First-principles data

rev-vdW-DF2 gives CCH2CH2CO* → CCHCH2CO* + H* on Ru(0001) a C-H bond length in the transition state (breaking bond) of 1.62 Å, a rigid-slab imaginary frequency at the first-order saddle point, given as a positive number of 824 cm-1, a net atomic Bader charges summed over the adsorbate in the transition state of -0.98 e and an E_ZPE(TS) − E_ZPE(IS) of -0.17 eV.